The neutral aluminum vacancy (V_Al) (site 2 of 2) in In4GaAl2As7 (R3m, #160) (calculated in a cell of 42 atoms) was studied in DFT-PBEsol (remark: doubtful), where its net μ_spin per cell equals 0.183 Bohr magnetons and its largest local magnetic moment (spin contribution) equals 0.018 Bohr magnetons.

Within PBEsol+SOC, nitrogen replacing oxygen (N_O) in a sheet of tellurium trioxide (TeO3) (1 out of 24) is found to have a net μ_spin per cell of 1 Bohr magnetons, a largest local magnetic moment (spin contribution) of 0.613 Bohr magnetons and a largest absolute orbital contribution to an atom's magnetic moment of 0.004 Bohr magnetons.

Hafnium replacing lutetium (Hf_Lu) in Lu2MnSe4 (I41/amd, #141) (1 out of 8) was studied in vdW-DF (remark: doubtful: the moment doesn't fit the electron count, so bands are partly filled on this k-mesh), where its net μ_spin per cell equals 19.12 Bohr magnetons and its largest local magnetic moment (spin contribution) equals 4.303 Bohr magnetons.

A neutral hydrogen interstitial defect (H_i) in YScAs2O8 (I-4m2, #119) (calculated in a cell of 36 atoms) was studied in DFT (LDA), where its net μ_spin per cell equals 1 Bohr magnetons and its largest local magnetic moment (spin contribution) equals 0.232 Bohr magnetons.

A neutral O vacancy (site 3 of 3) in Fe2P2O7 (C2/m) (33-atom cell) was studied in r2SCAN+rVV10, where its net μ_spin per cell equals 24 Bohr magnetons and its largest local magnetic moment (spin contribution) equals 3.679 Bohr magnetons.

A neutral copper-on-germanium antisite defect (Cu_Ge) in Cu2MnGeS4 (Pmn21, #31) (calculated in a cell of 32 atoms) was studied in r2SCAN-L, where its net μ_spin per cell equals 17 Bohr magnetons and its largest local magnetic moment (spin contribution) equals 4.171 Bohr magnetons.

Within r2SCAN+rVV10, cobalt replacing iron (Co_Fe) in LiSr2Fe2N3 (C2/c, #15) (1 out of 8) is found to have a net μ_spin per cell of 1 Bohr magnetons and a largest local magnetic moment (spin contribution) of 2.670 Bohr magnetons.

Within optB88-vdW, a neutral Cl vacancy (site 1 of 3) in TaCl4 (C2/m) (40-atom cell) is found to have a net μ_spin per cell of 0.999 Bohr magnetons and a largest local magnetic moment (spin contribution) of 0.234 Bohr magnetons.

A neutral Li interstitial in Na2Li2ZrO4 (C2/m) (27-atom cell) was studied in vdW-DF-cx (remark: doubtful), where its net μ_spin per cell equals 0.003 Bohr magnetons and its largest local magnetic moment (spin contribution) equals 0.000 Bohr magnetons.

Within DFT-PBEsol, indium replacing iron (In_Fe) in epsilon-iron monosilicide (1 out of 16) (remark: doubtful: the moment doesn't fit the electron count, so bands are partly filled on this k-mesh) is found to have a net μ_spin per cell of 1.579 Bohr magnetons and a largest local magnetic moment (spin contribution) of 0.284 Bohr magnetons.

Within DFT-r2SCAN, mercury replacing aluminum (Hg_Al) (next to 6 Al and 6 Co) in Co3CuAl3 (R3m, #160) (8.33% Hg doping) (remark: doubtful: the result may have an error that comes from the set-up or the analysis) is found to have a net μ_spin per cell of 17.25 Bohr magnetons.

Lead replacing indium (Pb_In) in CrVO4-type indium phosphate (1 out of 8) was studied in DFT (LDA), where its net μ_spin per cell equals 0.927 Bohr magnetons and its largest local magnetic moment (spin contribution) equals 0.241 Bohr magnetons.